## Cl solute at the 52.2° asymmetric (3 -4 0)/(2 -11 10) boundary, Σ75, in FCC Cu, lowest-energy configuration from the search, coverage 4.17 nm⁻²
RPBE results
remark: not checked against measurements; the solute changed the boundary's structure
segregation energy from its most stable site in bulk Cu (negative if bound) (mean per solute atom): -1.75 eV